Q: What does PBEsol give for WHf3O8 [C222]?
A: The formation energy is -3.06 eV atom⁻¹.

Task: estimate the PBEsol result for cubic Cs2PbGeCl6 [Fm-3m].
Answer: polycrystalline shear wave velocity 1.757 km/s and Debye temperature Θ_D from the average sound velocity 184.8 K

Task: estimate the PBEsol result for a (001)-oriented surface of monoclinic CoNi4 [C2/m] (thickness t = 5.2 Å).
Answer: surface formation energy 2.71 J m-2

Q: What does PET-MAD-S 1.6 (machine-learned potential) give for a (010)-oriented surface of orthorhombic Cd2SnO4 (thickness t = 14.9 Å)?
A: The surface formation energy is 1.10 J m-2.

Q: What does PBE0@PBE give for a (11-20) film of KO3Br (about 12 Å thick, with S for the outermost O)?
A: The computed band gap is 5.15 eV.

Q: What does PBE+D3(BJ) give for a 2D sheet of monoclinic Hf2ZrSe3Te3 [Cm] (1 monolayer)?
A: The DOS within ~0.2 eV of E_F is 0.184 states/eV per atom.

Task: estimate the PBEsol result for hexagonal WMo3N4 [P-6m2].
Answer: a 2.834 angstrom, c-axis length 11.33 angstrom, D_calc 11.12 g/cc, nearest-neighbor distance averaged over all atoms 2.141 angstrom and shortest interatomic distance 2.123 angstrom

Q: What does PBE give for the point defect S_N in tetragonal TaNbN [P4/nmm] (1 in every 8 substituted)?
A: The DOS within ~0.4 eV of E_F is 0.550 states/eV per atom.

Q: What does PBEsol give for a (100)-oriented surface of tetragonal TiRuO4 [P-421m] (thickness t = 9.3 Å)?
A: The electron work function is 6.36 eV.

Task: estimate the SevenNet-l3i5 (machine-learned potential) result for tetragonal Fe2Pt8Co5Ni [I-42m].
Answer: formation energy -0.09 eV atom⁻¹

Task: estimate the optB88-vdW result for the neutral point defect V_Al (site 3 of 3) in rhombohedral Ti2Al5 [R-3m] (28-atom host supercell).
Answer: DOS within ~0.4 eV of E_F 0.682 states/eV per atom

Q: What does MACE-MPA-0 (machine-learned potential) give for a (10-10)-oriented surface of trigonal AlIn5N6 [P31m] (thickness t = 5.3 Å)?
A: The surface formation energy is 1.47 J m-2.

Task: estimate the PET-OMat-S (machine-learned potential) result for hexagonal CrN [P-6m2].
Answer: formation energy -0.60 eV atom⁻¹
In experiments on CrN (Fm-3m), the formation enthalpy is -123.1 kJ/mol (298 K).

Q: What does HSE06@PBE give for a film, in (110) orientation, of AlN (t ≈ 11 Å, outermost Al atoms replaced with B)?
A: The computed smallest direct gap is 2.728 eV.

Task: estimate the PBEsol result for Pb substituting for Mg (10-fold site) in Mg4AlSb [R-3m] (1 in 16).
Answer: DOS within ~0.4 eV of E_F 0.256 states/eV per atom

Task: estimate the PBEsol result for tetragonal YScP2O8 [I-4m2].
Answer: D_calc 4.006 g/cc, nearest-neighbor distance averaged over all atoms 1.661 angstrom, a 6.752 angstrom, c-axis length 5.888 angstrom, mean interatomic distance between scandium and its 8 nearest neighbouring atoms 2.244 angstrom and mean interatomic distance between yttrium and its 8 nearest neighbouring atoms 2.293 angstrom